{"formula": "tetragonal LaCo4Si4", "sg": "I4/m, #87", "xc": "r2SCAN", "mean Bader atomic volume of lanthanum [Å³]": 21.4, "mean Bader atomic volume of cobalt [Å³]": 12.7, "mean Bader atomic volume of silicon [Å³]": 14.0}